First-principles data

With DFT (PBEsol), we obtain for cluster of 4 Ta atoms on Cu(111) (lowest form found, unreacted with the surface) (remark: the same calculation in r2SCAN+rVV10 missed its lab check) a binding energy per atom against isolated adatoms (positive if bound) of 2.28 eV, an energy per atom relative to the bulk metal of 2.07 eV, a binding energy per atom against free atoms (positive if bound) of 6.86 eV and an energy to split into adsorbed clusters of 2 and 2 atoms of 3.85 eV.

With r2SCAN+rVV10, we obtain for a 3-atom Ru cluster on bare RuAl(110) (lowest form found, unreacted with the surface) (remark: this method missed its lab check; the program warned about an electronic state; the slab's magnetism may be an artefact) a binding energy per atom against isolated adatoms (positive if bound) of 0.22 eV, an energy to detach one atom as an isolated adatom of 0.31 eV, an energy per atom relative to the bulk metal of 1.36 eV and a binding energy per atom against free atoms (positive if bound) of 5.31 eV.

With HSE06+D3(BJ)//r2SCAN+rVV10, we obtain for an adsorbed Rh 4-mer on clean rutile-type TiO2(110) (lowest form found, unreacted with the surface) (remark: the same calculation in r2SCAN+rVV10 missed its lab check; depends on the slab's thickness) a binding energy per atom against isolated adatoms (positive if bound) of 0.72 eV, a binding energy per atom against free atoms (positive if bound) of 3.07 eV and an energy to split into adsorbed clusters of 2 and 2 atoms of 0.82 eV.

With rev-vdW-DF2, we obtain for Ir_4 supported on single-layer h-BN (lowest form found, unreacted with the surface) (remark: the same calculation in r2SCAN+rVV10 missed its lab check) a binding energy per atom against isolated adatoms (positive if bound) of 3.14 eV, an energy to detach one atom as an isolated adatom of 4.71 eV, an energy per atom relative to the bulk metal of 3.56 eV, a binding energy per atom against free atoms (positive if bound) of 4.15 eV and an energy to split into adsorbed clusters of 2 and 2 atoms of 4.74 eV.

Calculations on the clean TiC(100) surface with an adsorbed Rh_2 cluster (lowest form found, unreacted with the surface) with RPBE (remark: the same calculation in r2SCAN+rVV10 missed its lab check) yield a binding energy per atom against isolated adatoms (positive if bound) of 0.36 eV, an energy to detach one atom as an isolated adatom of 0.72 eV, an energy per atom relative to the bulk metal of 0.98 eV and a binding energy per atom against free atoms (positive if bound) of 4.00 eV.

With rev-vdW-DF2, we obtain for a 3-atom Al cluster on bare Ge(100), with buckled dimers (p(2×2)) (lowest form found, unreacted with the surface) (remark: the same calculation in r2SCAN+rVV10 missed its lab check; may include a change of the surface itself) a binding energy per atom against isolated adatoms (positive if bound) of 0.54 eV, an energy to detach one atom as an isolated adatom of 0.36 eV, an energy per atom relative to the bulk metal of 0.18 eV and a binding energy per atom against free atoms (positive if bound) of 3.17 eV.

With DFT (PBEsol), we obtain for Al3 cluster adsorbed on monolayer WS2 (lowest form found, unreacted with the surface) (remark: the same calculation in r2SCAN+rVV10 missed its lab check) a binding energy per atom against isolated adatoms (positive if bound) of 0.56 eV, an energy to detach one atom as an isolated adatom of 1.15 eV, an energy per atom relative to the bulk metal of 1.93 eV and a binding energy per atom against free atoms (positive if bound) of 1.88 eV.

Calculations on Sn5 cluster adsorbed on monolayer MoS2 (lowest form found, unreacted with the surface) with r2SCAN+rVV10 (remark: this method missed its lab check) yield a binding energy per atom against isolated adatoms (positive if bound) of 1.47 eV, an energy to detach one atom as an isolated adatom of 2.00 eV, a binding energy per atom against free atoms (positive if bound) of 2.65 eV and an energy to split into adsorbed clusters of 3 and 2 atoms of 2.41 eV.

Calculations on Au_2 cluster on uncovered β-Si3N4(0001) (lowest form found, unreacted with the surface) with rev-vdW-DF2 (remark: the same calculation in r2SCAN+rVV10 missed its lab check; the surface is metastable, as it has a lower form; the flat form isn't level) yield a binding energy per atom against isolated adatoms (positive if bound) of 0.50 eV, an energy to detach one atom as an isolated adatom of 1.00 eV, an energy per atom relative to the bulk metal of 0.40 eV and a binding energy per atom against free atoms (positive if bound) of 2.97 eV.

With r2SCAN+rVV10, we obtain for a 2-atom Ni cluster on monolayer 1T-SnS2 (lowest form found, including any reaction with the surface) (remark: this method missed its lab check; an atom lies within the surface; it reacts with the surface, and a lower structure may well be missing) a binding energy per atom against isolated adatoms (positive if bound) of -0.18 eV, an energy per atom relative to the bulk metal of 0.66 eV and a binding energy per atom against free atoms (positive if bound) of 4.19 eV.

With DFT (PBEsol), we obtain for Pd_6 cluster on uncovered β-Mo2N(001) (lowest form found, unreacted with the surface) (remark: the same calculation in r2SCAN+rVV10 missed its lab check) a binding energy per atom against isolated adatoms (positive if bound) of -0.08 eV, an energy to detach one atom as an isolated adatom of -0.68 eV, an energy per atom relative to the bulk metal of 0.06 eV, a binding energy per atom against free atoms (positive if bound) of 4.39 eV and an energy to split into adsorbed clusters of 3 and 3 atoms of 0.66 eV.

With RPBE, we obtain for cluster of 3 Ir atoms on Ru(0001) (lowest form found, unreacted with the surface) (remark: the same calculation in r2SCAN+rVV10 missed its lab check) a binding energy per atom against isolated adatoms (positive if bound) of 0.29 eV, an energy to detach one atom as an isolated adatom of 0.57 eV, an energy per atom relative to the bulk metal of 0.81 eV and a binding energy per atom against free atoms (positive if bound) of 5.72 eV.

Calculations on cluster of 4 Ta atoms on Mo(110) (lowest form found, unreacted with the surface) with r2SCAN+rVV10 (remark: this method missed its lab check) yield a binding energy per atom against isolated adatoms (positive if bound) of 0.65 eV, an energy to detach one atom as an isolated adatom of 1.10 eV, an energy per atom relative to the bulk metal of 0.58 eV, a binding energy per atom against free atoms (positive if bound) of 7.73 eV and an energy to split into adsorbed clusters of 2 and 2 atoms of 1.45 eV.

Calculations on a 4-atom molybdenum cluster adsorbed on the α-cristobalite SiO2(101) surface bearing 2.4 trimethylsiloxy and 2.4 OH groups per nm² (lowest form found, unreacted with the surface) with rev-vdW-DF2 (remark: the same calculation in r2SCAN+rVV10 missed its lab check; an atom lies within the surface; may include a change of the surface itself; rests on an intact structure that is metastable against reacting with the surface; a cluster reacted with the surface in this method; the flat form may be barely stable, or a saddle; the flat form isn't level) yield a binding energy per atom against isolated adatoms (positive if bound) of 2.87 eV.

With RPBE, we obtain for the clean ZrN(100) surface with an adsorbed Mo_5 cluster (lowest form found, unreacted with the surface) (remark: the same calculation in r2SCAN+rVV10 missed its lab check; the program warned about an electronic state) a binding energy per atom against isolated adatoms (positive if bound) of 1.51 eV, an energy to detach one atom as an isolated adatom of 1.79 eV, an energy per atom relative to the bulk metal of 1.73 eV, a binding energy per atom against free atoms (positive if bound) of 3.92 eV and an energy to split into adsorbed clusters of 3 and 2 atoms of 2.76 eV.

With DFT (PBEsol), we obtain for Zn_3 cluster on the clean α-Al2O3(0001) surface (lowest form found, unreacted with the surface) (remark: the same calculation in r2SCAN+rVV10 missed its lab check; the flat form isn't level) a binding energy per atom against isolated adatoms (positive if bound) of 0.33 eV, an energy per atom relative to the bulk metal of 0.97 eV and a binding energy per atom against free atoms (positive if bound) of 0.61 eV.

Calculations on a 4-atom Cu cluster on θ-TaN(0001), with a full layer of NH in the places of the next N (lowest form found, unreacted with the surface) with r2SCAN+rVV10 (remark: this method missed its lab check; the program warned about an electronic state; the slab's magnetism may be an artefact; an idealized termination) yield a binding energy per atom against isolated adatoms (positive if bound) of 0.46 eV, an energy to detach one atom as an isolated adatom of 0.58 eV, an energy per atom relative to the bulk metal of 1.69 eV, a binding energy per atom against free atoms (positive if bound) of 2.45 eV and an energy to split into adsorbed clusters of 2 and 2 atoms of 1.85 eV.

With r2SCAN+rVV10, we obtain for In_2 cluster on the clean Ti-terminated TiN(111) surface (lowest form found, unreacted with the surface) (remark: this method missed its lab check; the program warned about an electronic state; the slab's magnetism may be an artefact) a binding energy per atom against isolated adatoms (positive if bound) of 0.10 eV, an energy to detach one atom as an isolated adatom of 0.20 eV and a binding energy per atom against free atoms (positive if bound) of 3.37 eV.

Calculations on a 5-atom Co cluster on Ta(110) (lowest form found, unreacted with the surface) with RPBE (remark: the same calculation in r2SCAN+rVV10 missed its lab check; its magnetic state differs between methods) yield a binding energy per atom against isolated adatoms (positive if bound) of -0.04 eV, an energy to detach one atom as an isolated adatom of 0.03 eV, an energy per atom relative to the bulk metal of 0.02 eV, a binding energy per atom against free atoms (positive if bound) of 4.33 eV and an energy to split into adsorbed clusters of 3 and 2 atoms of 0.14 eV.

Calculations on cluster of 6 Rh atoms on Ir(111) (lowest form found, unreacted with the surface) with DFT (PBEsol) (remark: the same calculation in r2SCAN+rVV10 missed its lab check; a larger cell may hold a lower, longer shape) yield a binding energy per atom against isolated adatoms (positive if bound) of 0.71 eV, an energy to detach one atom as an isolated adatom of 1.16 eV, an energy per atom relative to the bulk metal of 0.69 eV, a binding energy per atom against free atoms (positive if bound) of 5.98 eV, an energy to split into adsorbed clusters of 4 and 2 atoms of 1.74 eV and an energy to split into adsorbed clusters of 3 and 3 atoms of 1.73 eV.

With HSE06+D3(BJ)//r2SCAN+rVV10, we obtain for a 2-atom Ir cluster on Si(100)-(2×1), with one H on each dimer atom (lowest form found, including any reaction with the surface) (remark: the same calculation in r2SCAN+rVV10 missed its lab check; it reacts with the surface, and a lower structure may well be missing; the program warned about an electronic state) a binding energy per atom against isolated adatoms (positive if bound) of 0.15 eV.

With HSE06+D3(BJ)//r2SCAN+rVV10, we obtain for Ru_6 cluster on the clean m-HfO2(-111) surface (lowest form found, unreacted with the surface) (remark: the same calculation in r2SCAN+rVV10 missed its lab check; rests on an intact structure that is metastable against reacting with the surface; the program warned about an electronic state) a binding energy per atom against isolated adatoms (positive if bound) of 1.41 eV.

With HSE06+D3(BJ)//r2SCAN+rVV10, we obtain for a 2-atom Mo cluster on monolayer WSe2 (lowest form found, unreacted with the surface) (remark: the same calculation in r2SCAN+rVV10 missed its lab check; rests on an intact structure that is metastable against reacting with the surface) a binding energy per atom against isolated adatoms (positive if bound) of 1.00 eV, an energy to detach one atom as an isolated adatom of 2.00 eV and a binding energy per atom against free atoms (positive if bound) of 2.01 eV.

Calculations on a 3-atom Mo cluster on bare AlN(10-10) (lowest form found, unreacted with the surface) with rev-vdW-DF2 (remark: the same calculation in r2SCAN+rVV10 missed its lab check) yield a binding energy per atom against isolated adatoms (positive if bound) of 1.66 eV, an energy to detach one atom as an isolated adatom of 2.12 eV, an energy per atom relative to the bulk metal of 2.34 eV and a binding energy per atom against free atoms (positive if bound) of 4.42 eV.

Calculations on Mo5 cluster adsorbed on monolayer MoTe2 (lowest form found, unreacted with the surface) with DFT (PBEsol) (remark: the same calculation in r2SCAN+rVV10 missed its lab check; an atom lies within the surface; includes the cost of raising sunken adatoms to the surface) yield a binding energy per atom against isolated adatoms (positive if bound) of 0.12 eV and an energy to detach one atom as an isolated adatom of 1.21 eV.

Calculations on cluster of 3 Au atoms on Ti(0001) (lowest form found, unreacted with the surface) with RPBE (remark: the same calculation in r2SCAN+rVV10 missed its lab check; the slab's magnetism may be an artefact) yield a binding energy per atom against isolated adatoms (positive if bound) of -0.02 eV, an energy to detach one atom as an isolated adatom of -0.02 eV, an energy per atom relative to the bulk metal of -1.17 eV and a binding energy per atom against free atoms (positive if bound) of 3.62 eV.

Calculations on Ru_4 cluster on the clean α-MoO3(010) surface (lowest form found, unreacted with the surface) with HSE06+D3(BJ)//r2SCAN+rVV10 (remark: the same calculation in r2SCAN+rVV10 missed its lab check; the program warned about an electronic state) yield a binding energy per atom against isolated adatoms (positive if bound) of 0.50 eV, a binding energy per atom against free atoms (positive if bound) of 3.71 eV and an energy to split into adsorbed clusters of 2 and 2 atoms of 0.49 eV.

With rev-vdW-DF2, we obtain for Mo_3/1T-PtSe2 (monolayer) (lowest form found, unreacted with the surface) (remark: the same calculation in r2SCAN+rVV10 missed its lab check; rests on an intact structure that is metastable against reacting with the surface; a lower structure may have been missed; the flat form isn't level) a binding energy per atom against isolated adatoms (positive if bound) of 1.47 eV, an energy to detach one atom as an isolated adatom of 2.56 eV, an energy per atom relative to the bulk metal of 2.96 eV and a binding energy per atom against free atoms (positive if bound) of 3.80 eV.

Calculations on a 4-atom Sb cluster on bare GaN(10-10) (lowest form found, unreacted with the surface) with DFT (PBEsol) (remark: the same calculation in r2SCAN+rVV10 missed its lab check) yield a binding energy per atom against isolated adatoms (positive if bound) of 1.08 eV, an energy to detach one atom as an isolated adatom of 1.96 eV, a binding energy per atom against free atoms (positive if bound) of 3.51 eV and an energy to split into adsorbed clusters of 2 and 2 atoms of 0.87 eV.

Calculations on a 3-atom Ir cluster on bare hexagonal La2O3(0001) (lowest form found, including any reaction with the surface) with DFT (PBEsol) (remark: the same calculation in r2SCAN+rVV10 missed its lab check; may include a change of the surface itself; it reacts with the surface, and a lower structure may well be missing) yield a binding energy per atom against isolated adatoms (positive if bound) of 1.66 eV, an energy per atom relative to the bulk metal of 2.87 eV and a binding energy per atom against free atoms (positive if bound) of 5.51 eV.

With DFT (PBEsol), we obtain for cluster of 6 Rh atoms on W(110) (lowest form found, unreacted with the surface) (remark: the same calculation in r2SCAN+rVV10 missed its lab check) a binding energy per atom against isolated adatoms (positive if bound) of 0.20 eV, an energy to detach one atom as an isolated adatom of 0.22 eV, an energy per atom relative to the bulk metal of -0.61 eV, a binding energy per atom against free atoms (positive if bound) of 7.29 eV, an energy to split into adsorbed clusters of 4 and 2 atoms of 0.45 eV and an energy to split into adsorbed clusters of 3 and 3 atoms of 0.51 eV.

With rev-vdW-DF2, we obtain for W_4/1T-HfS2 (monolayer) (lowest form found, unreacted with the surface) (remark: the same calculation in r2SCAN+rVV10 missed its lab check; rests on an intact structure that is metastable against reacting with the surface) a binding energy per atom against isolated adatoms (positive if bound) of 0.55 eV, an energy to detach one atom as an isolated adatom of 1.45 eV, an energy per atom relative to the bulk metal of 3.07 eV, a binding energy per atom against free atoms (positive if bound) of 5.66 eV and an energy to split into adsorbed clusters of 2 and 2 atoms of 3.54 eV.